DFT results

[RPBE//rev-vdW-DF2] CO2* → CO* + O* on Mo(110) precovered with 10.7 × 10¹⁴ CO cm⁻², 1.12 nm² cell (remark: the saddle is mainly another motion than the bond's breaking): activation barrier relative to the adsorbed reactant = 1.82 eV, reverse barrier height, Eb,rev, from products at infinite separation on the surface = 1.48 eV
[ωB97X-D3(BJ)] gaseous SiH2Cl2, name: dichlorosilane (DCS): Si–H distance (center to ligand) = 1.471 Å, Si–Cl distance (center to ligand) = 2.038 Å, bond angle ∠(Cl–Si–Cl) = 110 deg, Cl-Si-H bond angle = 109 deg, bond angle ∠(H–Si–H) = 113 deg
[PBE0-D3(BJ)//ωB97X-D3(BJ)] gaseous ClO2, name: chlorine dioxide (remark: this method's mean absolute error is over its lab check's limit): EA (adiabatic) = 1.94 eV
[PBEsol on r2SCAN+rVV10 geometries] rutile TiO2 with 2 Ti replaced by Sc and 2 O by Cl in a supercell of 8 formula units, lowest arrangement found, stress-free, space group Imma, the ideal rutile cell's axes a ≤ b (remark: not checked against measurements): average Born effective charge of O along the a axis = -2.83 e, average Born dynamical charge of O along b = -2.83 e, site-averaged BEC of O along c = -3.36 e, average Born effective charge of Cl along the a axis = -1.31 e, average Born dynamical charge of Cl along b = -1.31 e, site-averaged BEC of Cl along c = -1.56 e
[rev-vdW-DF2] isolated Ag atom on pristine Pnma-NiSi(010) (b < a, c) (remark: the same calculation in r2SCAN+rVV10 missed its lab check on barriers; the thin slab distorts; the surface is metastable, as it has a lower form): hopping barrier along the easiest diffusion direction = 0.230 eV, hopping diffusion barrier along the second easiest direction = 0.674 eV
[ωB97M-V/SMD//B3LYP-D4] Si–Si bond rupture on H₂O attack in aqueous medium (silicon represented by the cluster SiH2(SiH3)–SiH3), 3 further explicit waters, in pure water, direct path with no adduct (remark: this method missed its lab check; the change with temperature is unreliable): Gibbs energy of activation at 80 °C taken as the largest increase from the reactants or any preceding minimum = 139.1 kJ mol⁻¹, log10 of the Eyring rate constant per bond (s⁻¹) in pure water at 80 °C = -7.7, Gibbs energy of activation at 160 °C taken as the largest increase from the reactants or any preceding minimum = 151.3 kJ mol⁻¹, log10 of the Eyring rate constant per bond (s⁻¹) in pure water at 160 °C = -5.3
[r2SCAN+rVV10] zb-ZnO:Na,Ga with Na on 25% and Ga on 25% of cation sites, stress-free, one quasi-random Zn24Na12Ga12O48 cell: average Bader charge per Zn atom = 1.27 e, average Bader charge per Ga atom = 1.89 e, average Bader charge per Na atom = 0.85 e, average Bader charge per O atom = -1.32 e
[r2SCAN ΔSCF on HSE06 geometries] model structure 2 for the SiO2-on-Si(001) system, Si atom (bonded to 1 O at 1.66 Å and 3 Si at 2.34 to 2.46 Å; 2.9 Å from the defect's centre; 2.0 Å into the Si from the interface) at interstitial H (charge 0; spin moment 1 μB; 0.1 Å into the Si from the interface) in a stack (remark: atoms' shifts narrowly missed their lab check; one small model of the interface; the mean of any spin-split line; the frozen core made Si's shifts 12% too large in test molecules): silicon 2p core-electron binding energy relative to its average inside the Si with the defect absent = 1.26 eV
[CCSD(T)//PBE0-D3(BJ)] gas-phase reaction AuMe3(py) → AuMe3 + pyridine, py: pyridine: reaction enthalpy for bond cleavage at 298 K = 125.8 kJ mol⁻¹
[r2SCAN-D4//ωB97X-D3(BJ)] electron-induced cleavage of a free IrBr(CO)2 molecule into neutral IrBr(CO), the CO⁺ fragment ion and 2 outgoing electrons (remark: not checked against measurements; includes a large, rough spin-orbit shift): thermodynamic threshold energy at 0 K = 16.76 eV
[rev-vdW-DF2] dissociation of adsorbed SiH2Cl into SiHCl* and H* on Si-terminated t-WSi2(112) (tetragonal): Si-H separation at the saddle point for the dissociating bond = 1.62 Å, imaginary frequency of the transition state (magnitude, rigid slab) = 72 cm-1, q_ads(TS), net Bader charge = -0.21 e, ZPVE correction to the forward barrier height = -0.06 eV
[LAK on r2SCAN geometries] S-doped GaN (P63mc, 2.78% of N sites substituted, 1.2×10²¹ cm⁻³), periodic array of neutral dopants, at the undoped r2SCAN lattice, no spin-orbit coupling (remark: not checked against measurements): Fermi level relative to the conduction band minimum = 1.277 eV
[CCSD(T)//ωB97X-D3(BJ)] gaseous Se(SiH3), name: (silyl)selenium (remark: not checked against measurements): vertical ionisation energy (VIE) = 9.33 eV, adiabatic ionisation energy = 9.09 eV, EA (vertical) = 2.50 eV, EA (adiabatic) = 2.66 eV, vertical photodetachment energy of the anion = 2.85 eV
[LAK ΔSCF on r2SCAN geometries] amorphous InGaZnO4, O atom (neighbours Ga at 1.84 Å (which has 5 O), Ga at 1.85 Å (4 O), Zn at 1.91 Å (4 O)), defect-free, quenched sample 7 (remark: not checked against measurements; a learned potential made the glass): O 1s BE shift vs. mean O BE of the defect-free film = 0.70 eV
[PBEsol on rescaled r2SCAN geometries] elemental ruthenium (space group P63/mmc), decohesion at a (0001) layer of beryllium atoms substituting for ruthenium, 3.95 Be per nm² or 1 per 4 primitive cells of the plane, neutral cell, cut between atomic planes 2.13 Å apart (remark: not checked against measurements): relaxed work of separation W_sep (both surfaces combined) = 5.59 J/m^2
[r2SCAN+rVV10] ZrCl4 adsorbed on W(110), with half a layer of O in threefold hollows (2×1), coverage 0.88 per nm², intact (remark: at best metastable, as a reacted form is lower in r2SCAN+rVV10): shortest Cl(adsorbate)-W(surface) bond length = 2.54 Å, shortest Zr(adsorbate)-O(surface) bond length = 2.11 Å, largest Δr(Zr–Cl) upon adsorption = 0.401 Å
[DD-r2SCAN] hexagonal lanthanum sesquioxide (space group P-3m1), Vac(O), in its lowest form at each charge (remark: not checked against measurements): (+/0) donor level above the valence band = 4.68 eV, pressure coefficient of the (+1/0) transition level relative to the valence band maximum = 17 meV/GPa, shift per unit pressure of the (+1/0) trap depth measured from the conduction band edge, EC − ET = -14 meV/GPa
[CCSD(T)//ωB97X-D3(BJ)] gaseous nBu, name: butyl radical (remark: not checked against measurements): vertical ionisation energy (VIE) = 8.32 eV, adiabatic ionization energy (AIE) including structural rearrangement of the cation = 7.13 eV
[r2SCAN ΔSCF] pair of Pt(111) electrodes separated by amorphous HfO2, Hf atom (bonded to 4 O at 1.94 to 2.14 Å and 1 Pt at 2.63 Å; 2.3 Å into the amorphous HfO2 from the electrode's outer plane) in a stack (remark: atoms' shifts narrowly missed their lab check; one small model of the interface; the stack has a lower, rebuilt form; the oxide's binding energies are probably too high): Fermi-referenced Hf 4f binding energy of the solid minus the vacuum-referenced value for HfF4 gas = -9.90 eV
[PBE0-D3(BJ)//ωB97X-D3(BJ)] the gas-phase ion-pair formation e⁻ + SiHBr2 → SiHBr⁺ + Br⁻ + e⁻ (remark: not checked against measurements): thermodynamic threshold energy at 0 K = 8.45 eV
[ωB97M-V//ωB97X-D3(BJ)] gaseous Rh(NH2)3, name: triamidorhodium (remark: not checked against measurements; spin-contaminated): vertical photodetachment energy of the anion = 1.66 eV
[LAK with a full core hole on r2SCAN geometries] indium gallium oxide (amorphous, 3 In per 1 Ga), O atom (neighbours In at 2.00 Å (which has 5 O), In at 2.07 Å (5 O), In at 2.10 Å (6 O)), defect-free, quenched sample 2, 1 eV broadening, energy scale calibrated to ZnO's measured peak (remark: such values missed their lab check; a learned potential made the glass): O K-edge absorption onset at a cross section of 0.25 Mb = 531.74 eV, O K-edge absorption centroid position in the 528–548 eV window = 537.96 eV, O K-edge NEXAFS peak position (1st of 2) = 533.2 eV, photon energy of O K-edge absorption peak 2 of 2 = 537.6 eV
[r2SCAN+rVV10] Sc:HfO2 in the antipolar Pbca phase, 6.25 cation% Sc, with compensating V_O on 1.56% of O sites, stress-free, one quasi-random Hf30Sc2O63 cell: effective coordination number (ECN) of Sc = 6.3, average bond length lav of Sc = 2.139 Å, effective coordination number (ECN) of Hf = 6.8, average bond length lav of Hf = 2.130 Å, effective coordination number (ECN) of O = 3.5, average bond length lav of O = 2.129 Å
[r2SCAN+rVV10] a parallel bilayer of SnS2 on HfS2 midway between AbC AbC and AbC BcA stacking, sites lettered from the bottom, anions in capitals, strained to a common lattice (remark: not checked against measurements): E − E(AbC AbC) = 18.96 meV per unit cell, interlayer spacing d (between the facing atomic planes) = 3.185 Å, potential step ΔV (upper minus lower vacuum) = -5.5 mV